Simulation summary

PtPdTe3Se in P3m1
functional: r2SCAN
remark: doubtful: it includes the strain energy of another functional's geometry
formation energy from the elements: -0.38 eV per atom